Computed values

Within transition-state theory on rev-vdW-DF2//r2SCAN+rVV10, the etch step (*Ge)GeH(OH)2 → *GeH + Ge(OH)2(g) (Ge(OH)2 leaving) on Ge(111), with one H on each top Ge atom (1.25 nm² cell) (remark: r2SCAN+rVV10 missed its lab check on barriers) is found to have a log10(k/s⁻¹) for barrier crossing at 25 °C of -14.1, a log10(k/s⁻¹) for barrier crossing at 250 °C of -2.2 and a log10(k/s⁻¹) for barrier crossing at 600 °C of 4.1.

Within transition-state theory on HSE06-D3(BJ)//r2SCAN+rVV10, the reaction O-SiH(NMe2)(OH)* + H2O → O-SiH(OH)2* + HNMe2 (co-reactant's ligand exchange; following O-H* + SiH(NMe2)3 → O-SiH(NMe2)2* + HNMe2 and then O-SiH(NMe2)2* + H2O → O-SiH(NMe2)(OH)* + HNMe2; the grafted Si is bonded to one O of the surface) on α-cristobalite SiO2(101) with a single-silanol density of 4.9 nm⁻² (1.63 nm² supercell) (remark: r2SCAN+rVV10 missed its lab check on barriers; a higher saddle may lie on the way; the products lie above the transition state) is found to have a log10(k_f/s⁻¹) at 300 °C starting from the adsorbed pre-reaction complex of 4.0 and a log10(k_f/s⁻¹) at 400 °C starting from the adsorbed pre-reaction complex of 5.2.

Within transition-state theory on HSE06-D3(BJ)//r2SCAN+rVV10, the reaction F* + H* → HF(g) (recombinative desorption) at neighbouring atoms of two dimers in one row (Si-F and Ge-H) on otherwise clean Si(001)-2×1 (2.36 nm² supercell) (remark: r2SCAN+rVV10 missed its lab check on barriers; the reference surface relaxed to a lower form) is found to have a log₁₀(k/s⁻¹) for barrier crossing at 400 °C of -5.1, a log₁₀(k/s⁻¹) for barrier crossing at 600 °C of -0.9, a log₁₀(k/s⁻¹) for barrier crossing at 800 °C of 1.8 and a log₁₀(k/s⁻¹) for barrier crossing at 1000 °C of 3.6.

The reaction N-SiBr3* + NH3 → N-SiBr2(NH2)* + HBr (co-reactant's ligand exchange; following N-H* + SiBr4 → N-SiBr3* + HBr; the grafted Si is bonded to one NH of the surface) on (0001)-oriented beta-Si3N4 with surface concentrations of 6.0 NH2/nm2 and 6.0 NH/nm2 (1.50 nm² supercell) was studied in transition-state theory on HSE06-D3(BJ)//r2SCAN+rVV10 with a ωB97M-V cluster correction (remark: r2SCAN+rVV10 missed its lab check on barriers; the products lie above the transition state), where its log10(k_f/s⁻¹) at 300 °C starting from the adsorbed pre-reaction complex equals 9.8 and its log10(k_f/s⁻¹) at 400 °C starting from the adsorbed pre-reaction complex equals 10.4.

The reaction NH3(g) → NH2* + H* (dissociative adsorption) at the two atoms of the upper terrace's last dimer (bare Si and bare Si) on clean Si(001)-(2×1) with rebonded SB steps (4.73 nm² surface cell) was studied in transition-state theory on rev-vdW-DF2//r2SCAN+rVV10 (remark: r2SCAN+rVV10 missed its lab check on barriers; the steps were kept buckled, though a level form with spins is lower in some methods), where its lg(k/s⁻¹), adsorbed state → TS, at 1000 °C equals 9.3.